First-principles data

PoOCl2 (P21/m, monoclinic); r²SCAN+rVV10; formation energy: -1.05 eV per atom